Computed values

Formula & Space group & Functional & Volume [Å³ per atom] \\
\hline
Ta3Nb3W2 & Pmmm & GGA-PBEsol & 17.0 \\